With PBEsol, we obtain for Mg3Cu2O5 in I4/mmm, no. 139 an electronic density of states near the Fermi level (within about 0.2 eV) of 0.264 states/eV per atom.